First-principles data

Q: What does DFT (LDA) give for Zr6SiGe5 (space group C2)?
A: The mean density of states in a window of roughly ±0.4 eV centred on E_F is 0.378 states/eV per atom.

Q: What does DFT (r2SCAN) give for Hf2SnSe4Te2 (space group P3m1)?
A: The mean density of states in a window of roughly ±0.4 eV centred on E_F is 0.166 states/eV per atom.

Q: What does DFT (PBEsol) give for FeSi2 (space group P4/mmm)?
A: The mean density of states in a window of roughly ±0.4 eV centred on E_F is 0.405 states/eV per atom.

Task: estimate the r²SCAN+D3(BJ)-ATM result for zinc at the aluminum position (ZnAl) (site 6 of 10) in Al5Ag3 (space group P3m1) (10% Zn).
Answer: mean density of states in a window of roughly ±0.4 eV centred on E_F 0.321 states/eV per atom

Task: estimate the OFR2 result for a neutral Sb-on-Bi antisite in BiSbAs2 (space group Pm) (32-atom cell).
Answer: mean density of states in a window of roughly ±0.4 eV centred on E_F 0.149 states/eV per atom

Q: What does HISS give for zinc at the gallium position (ZnGa) (next to 5 Ga) in Ga6CoBa (space group P4/mmm) (8.33% Zn)?
A: The mean density of states in a window of roughly ±0.4 eV centred on E_F is 0.326 states/eV per atom.

Q: What does hybrid DFT (HSE06) give for scandium at the copper position (ScCu) in L10 CuAu (space group P4/mmm) (1 in 16) (remark: doubtful: it relaxed to a cell whose proportions differ from the given one's by over 8%)?
A: The mean density of states in a window of roughly ±0.4 eV centred on E_F is 0.255 states/eV per atom.

Task: estimate the DFT (PBEsol) result for MnFe3B4 (space group Pmm2).
Answer: mean density of states in a window of roughly ±0.4 eV centred on E_F 0.696 states/eV per atom, spin polarization near the Fermi level -35.71 % and largest atomic spin magnetic moment 1.562 μ_B

Task: estimate the hybrid DFT (HSE06) result for a neutral vacant magnesium site (VMg) (next to 1 Hf, 5 Mg and 8 Ni) in Ni4HfMg3 (space group P4/mmm) (32-atom cell).
Answer: mean density of states in a window of roughly ±0.4 eV centred on E_F 0.462 states/eV per atom

Q: What does hybrid DFT (HSE06) give for a neutral vacant bismuth site (VBi) in BiBa4TeO (space group P21/m) (28-atom cell)?
A: The mean density of states in a window of roughly ±0.4 eV centred on E_F is 0.634 states/eV per atom.

Q: What does DFT (PBEsol) give for Ba4TeSI2 (space group Cmmm)?
A: The mean density of states in a window of roughly ±0.4 eV centred on E_F is 0.374 states/eV per atom.

Task: estimate the DFT (r2SCAN) result for indium at the niobium position (InNb) in RhNb (space group P4/mmm) (12.5% In).
Answer: mean density of states in a window of roughly ±0.4 eV centred on E_F 0.754 states/eV per atom